First-principles data

* monoclinic MoO5SiSr (C2/c): r²SCAN+U nearest-neighbour Si–O distance 1.64 Å, nearest-neighbour Mo–O distance 1.91 Å, nearest-neighbour Sr–O distance 2.46 Å
* trigonal BiMnO6Sb (P-31c): r²SCAN+U nearest-neighbour Mn–O distance 1.91 Å, nearest-neighbour Sb–O distance 1.98 Å, nearest-neighbour Bi–O distance 2.38 Å
* SrAg2S2 (P-3m1): DFT (r2SCAN) nearest-neighbour Ag–S distance 2.66 Å, nearest-neighbour Sr–S distance 2.99 Å
* monoclinic GePdSe3 (C2/m): r²SCAN+rVV10 nearest-neighbour Ge–Se distance 2.37 Å, nearest-neighbour Pd–Se distance 2.45 Å